{"formula": "LiLuSn", "sg": "F-43m", "xc": "DFT-r2SCAN", "theoretical density [g/cm3]": 6.12, "atomization energy per atom [eV per atom]": 3.53}
{"formula": "Y2NiAs2", "sg": "#194", "xc": "DFT-PBE", "theoretical density [g/cm3]": 6.16, "signed distance to the hull of all other phases (positive above) [meV/atom]": 8, "atomization energy per atom [eV per atom]": 5.08, "N(EF) [per eV per atom]": 0.30}
{"formula": "silver trifluoride (AgF3)", "sg": "#65", "xc": "DFT-PBE", "theoretical density [g/cm3]": 4.23, "signed distance to the hull of all other phases (positive above) [meV/atom]": 70, "atomization energy per atom [eV per atom]": 2.45, "N(EF) [per eV per atom]": 0.28}
{"formula": "USbTe", "sg": "#129", "xc": "r2SCAN+rVV10", "theoretical density [g/cm3]": 9.36, "signed distance to the hull of all other phases (positive above) [meV/atom]": -141, "atomization energy per atom [eV per atom]": 4.69, "N(EF) [per eV per atom]": 0.63}